Formula	Symmetry	Case	Theory	Remark	Surface energy [J/m²]
lutetium oxyfluoride	No. 166	(0001) surface plane, 12.4 Å thick film	DFT-LDA	-	1.30
SrAu2	P6/mmm	(11-20) surface, 7.2 Å film	r²SCAN+rVV10	doubtful: it includes the strain energy of another functional's geometry	0.98
InGaAlSb3	Imm2	(100) surface, 8.9 Å film	DFT (PBEsol)	-	0.52
zinc-blende cadmium telluride	-	(110) surface plane, 11.6 Å thick film	DFT (PBEsol)	-	0.28
Cd₂PI	No. 160	(112̄0) surface plane, 4.3 Å thick film	PBE+D3	-	0.35
ordered Ta₀.₅Nb₀.₅C	No. 12	(100) surface plane, 11.1 Å thick film	PET-OMat-S (machine-learned potential)	-	1.17
TiNiSi2	Pmn21	(100) surface, 7.6 Å film	DFT-LDA	-	1.78
Cu2O	Pn-3m	(111) surface, 9.7 Å film	DFT-LDA	-	1.08
L10 AuPd	No. 123	(110) surface plane, 10.0 Å thick film	EAM (force field)	-	1.32
MoW₂	No. 69	(010) surface plane, 8.9 Å thick film	EAM (force field)	-	2.43
marcasite iron ditelluride	No. 58	(010) surface plane, 15.4 Å thick film	DFT (PBE)	doubtful: it includes the strain energy of another functional's geometry	0.71
ordered Ga₀.₅Al₀.₅As	No. 156	(112̄0) surface plane, 4.0 Å thick film	DFT (PBEsol)	-	0.60
ruthenium monophosphide	No. 62	(100) surface plane, 11.0 Å thick film	r2SCAN meta-GGA	doubtful: it includes the strain energy of another functional's geometry	2.31
PdPt3	Pm-3m	(111) surface, 11.4 Å film	MACE-MPA-0 (machine-learned potential)	-	1.63
GeTiO₄	No. 65	(100) surface plane, 9.6 Å thick film	rigid-ion Morse (force field)	-	1.91
GaVGe2	P3m1	(11-20) surface, 6.2 Å film	PET-OMat-S (machine-learned potential)	doubtful: the cell's symmetry or starting geometry may have kept it from a lower structure	0.66
CrTiS₂	No. 164	(101̄0) surface plane, 11.7 Å thick film	DFT (PBE)	-	0.62
Al₂NP	No. 156	(112̄0) surface plane, 7.0 Å thick film	MACE-MPA-0 (machine-learned potential)	-	0.61
Ga4AlP5	Imm2	(100) surface, 5.8 Å film	revPBE	doubtful: it includes the strain energy of another functional's geometry	0.73
ScLa₃	No. 194	(0001) surface plane, 14.2 Å thick film	DFT-LDA	-	1.00
trivanadium tetrasulfide	No. 176	(0001) surface plane, 6.4 Å thick film	PET-OMat-S (machine-learned potential)	-	0.81
Bi₂Se	No. 164	(101̄0) surface plane, 10.8 Å thick film	r²SCAN+D3(BJ)-ATM	doubtful: it includes the strain energy of another functional's geometry	0.46
CoAg	P4/nmm	(110) surface, 7.7 Å film	EAM (force field)	-	1.29
Ga₂AlN₃	No. 44	(100) surface plane, 6.3 Å thick film	DFT (PBEsol)	-	2.09